Computed values

At the DFT (PBEsol) level, C7Si3 [R3m] shows a density of 3.240 g/cm³, a mean distance to the nearest neighbour of 1.639 Å, a lattice constant a of 2.876 Å, a lattice constant c of 36.13 Å and a mean distance from the C site to its 4 nearest neighbours of 1.722 Å. At the DFT (PBE) level, HfN [P-6m2] shows a density of 13.30 g/cm³, a mean distance to the nearest neighbour of 2.301 Å, a lattice constant a of 3.092 Å, a lattice constant c of 2.903 Å and a mean distance from the Hf site to its 6 nearest neighbours of 2.301 Å. Experiment gives HfN (Fm-3m) a density of 13.8 g/cm³. According to DFT (PBEsol), Ca1 O6 Pb1 Zr2 [P4mm, tetragonal] has a density of 6.137 g/cm³, a mean distance to the nearest neighbour of 2.113 Å, a lattice constant a of 4.079 Å, a lattice constant c of 8.550 Å and a mean distance from the Zr site to its 5 nearest neighbours of 2.052 Å. According to DFT (PBE), Ag2 Mg1 [Cmcm, orthorhombic] has a density of 7.300 g/cm³, a mean distance to the nearest neighbour of 2.862 Å, a lattice constant a of 9.028 Å, a lattice constant b of 4.982 Å, a lattice constant c of 4.856 Å and a shortest distance from Ag to another atom of 2.862 Å. According to DFT (PBEsol), Al3 B1 N4 [P-43m, cubic] (+3.6% isotropic strain within the (001) plane) has a density of 3.219 g/cm³, a mean distance to the nearest neighbour of 1.757 Å, a shortest distance from B to its first shell of neighbours of 1.670 Å, a longest distance from B to its first shell of neighbours of 1.670 Å and a strain normal to the (001) plane of -3.846 %. According to PBE+D3(BJ), Al2NP [Amm2] has a density of 2.889 g/cm³, a mean distance to the nearest neighbour of 1.961 Å, a lattice constant a of 3.785 Å, a lattice constant b of 5.173 Å, a lattice constant c of 5.810 Å and a mean distance from the Al site to its first shell of neighbours of 1.900 Å. According to DFT (PBE), body-centered cubic Mo (+0.8% isotropic strain within the (001) plane) has a density of 10.01 g/cm³, a mean distance to the nearest neighbour of 2.745 Å, a shortest distance from Mo to its first shell of neighbours of 2.745 Å, a longest distance from Mo to its first shell of neighbours of 2.745 Å and a strain normal to the (001) plane of -0.492 %. Experiment gives unstrained Mo (bcc, Im-3m) a density of 10.24 g/cm³ (293 K). At the DFT (PBE) level, Al3PAsSb [Cm] shows a density of 3.472 g/cm³, a mean distance to the nearest neighbour of 2.468 Å, a lattice constant a of 13.61 Å, a lattice constant b of 4.117 Å, a lattice constant c of 11.63 Å and a β of the conventional cell of 115.1 °. According to DFT (PBE), Co1 Fe2 Ni1 [P-6m2, hexagonal] has a density of 8.405 g/cm³, a mean distance to the nearest neighbour of 2.507 Å, a lattice constant a of 2.507 Å, a lattice constant c of 8.322 Å and a mean distance from the Ni site to its 12 nearest neighbours of 2.516 Å. According to r2SCAN meta-GGA, CaAgGe [P-62m] has a density of 5.691 g/cm³, a mean distance to the nearest neighbour of 2.852 Å, a lattice constant a of 7.087 Å, a lattice constant c of 4.438 Å and a mean distance from the Ag site to its 12 nearest neighbours of 3.104 Å. According to r2SCAN meta-GGA, spinel CuRh2Se4 (+0.8% isotropic strain within the (001) plane) has a density of 7.046 g/cm³, a mean distance to the nearest neighbour of 2.427 Å, a shortest distance from Rh to its first shell of neighbours of 2.487 Å, a longest distance from Rh to its first shell of neighbours of 2.494 Å and a strain normal to the (001) plane of -0.838 %. At the DFT (PBEsol) level, Cs2 I6 In1 Na1 [P4/mmm, tetragonal] shows a density of 4.449 g/cm³, a mean distance to the nearest neighbour of 3.127 Å, a lattice constant a of 6.017 Å, a lattice constant c of 12.01 Å and a mean distance from the Na site to its 6 nearest neighbours of 3.082 Å. At the DFT (PBEsol) level, C1 N1 Ta1 V1 [R3m, rhombohedral] shows a density of 10.89 g/cm³, a mean distance to the nearest neighbour of 2.100 Å, a lattice constant a of 3.037 Å, a lattice constant c of 14.77 Å and a mean distance from the V site to its 6 nearest neighbours of 2.118 Å. According to DFT (PBEsol), Al1 Ga1 In1 Sb3 [Imm2, orthorhombic] has a density of 5.188 g/cm³, a mean distance to the nearest neighbour of 2.692 Å, a lattice constant a of 4.430 Å, a lattice constant b of 4.437 Å, a lattice constant c of 18.78 Å and a mean distance from the Sb site to its 4 nearest neighbours of 2.715 Å. According to DFT (PBEsol), MnGe [P213] (-1.5% biaxial strain in the (001) plane) has a density of 8.437 g/cm³, a mean distance to the nearest neighbour of 2.371 Å, a shortest distance from Ge to its first shell of neighbours of 2.371 Å, a longest distance from Ge to its first shell of neighbours of 2.902 Å and a strain normal to the (001) plane of 0.863 %. According to DFT (PBEsol), Ga4SeS3 [Pm] has a density of 4.133 g/cm³, a mean distance to the nearest neighbour of 2.337 Å, a lattice constant b of 3.675 Å, a lattice constant c of 9.333 Å, a β of the conventional cell of 90.76 ° and a mean distance from the Ga site to its 4 nearest neighbours of 2.381 Å. According to DFT (PBEsol), C2 Si1 Ta1 [R3m, rhombohedral] has a density of 7.966 g/cm³, a mean distance to the nearest neighbour of 1.955 Å, a lattice constant a of 3.188 Å, a lattice constant c of 16.56 Å and a mean distance from the Ta site to its 4 nearest neighbours of 2.070 Å. At the DFT-LDA level, rock salt SnSe [Fm-3m, cubic] shows a density of 6.403 g/cm³, a mean distance to the nearest neighbour of 2.948 Å, a lattice constant a of 5.897 Å and a mean distance from the Sn site to its 6 nearest neighbours of 2.948 Å. In experiments on it, a = 6.02 Å (cF8). In experiments on SnSe (orthorhombic, Pnma), the density is 6.18 g/cm³. At the DFT (PBEsol) level, WN [P63/mmc] shows a density of 16.48 g/cm³, a mean distance to the nearest neighbour of 2.177 Å, a lattice constant a of 2.826 Å, a lattice constant c of 5.764 Å and a mean distance from the W site to its 6 nearest neighbours of 2.177 Å. In experiments on WN (hexagonal, P-6m2), the density is 15940 kg/m³, or 15.94 g/cm³. At the DFT (PBE) level, Cu1 Ga1 N2 Rb1 [P-4m2, tetragonal] shows a density of 4.571 g/cm³, a mean distance to the nearest neighbour of 2.240 Å, a lattice constant a of 3.746 Å, a lattice constant c of 6.390 Å and a mean distance from the Ga site to its 4 nearest neighbours of 2.044 Å. According to DFT (PBE), CrPO2S2 [Cmmm] has a density of 3.850 g/cm³, a mean distance to the nearest neighbour of 1.953 Å, a lattice constant a of 6.013 Å, a lattice constant b of 8.030 Å, a lattice constant c of 3.200 Å and a mean distance from the P site to its 2 nearest neighbours of 1.752 Å. At the DFT (PBEsol) level, L10 PdFe shows a density of 10.23 g/cm³, a mean distance to the nearest neighbour of 2.645 Å, a lattice constant a of 2.662 Å, a lattice constant c of 3.716 Å and a mean distance from the Fe site to its 12 nearest neighbours of 2.651 Å. Experiment gives it a = 2.73, c = 3.73 Å (L1_0, small primitive tetragonal cell). At the PBE+D3(BJ) level, Ga1 S1 [F-43m, cubic] shows a density of 3.416 g/cm³, a mean distance to the nearest neighbour of 2.523 Å, a lattice constant a of 5.828 Å and a shortest distance from Ga to another atom of 2.523 Å. In experiments on Ga1 S1 (P63/mmc), the density is 3.86 g/cm³ (298 K). According to PBE+D3(BJ), Nb1 Se4 Sn1 [P2/m, monoclinic] has a density of 6.121 g/cm³, a mean distance to the nearest neighbour of 2.624 Å, a lattice constant a of 5.840 Å, a lattice constant b of 3.621 Å, a lattice constant c of 6.769 Å and a β of the conventional cell of 91.10 °.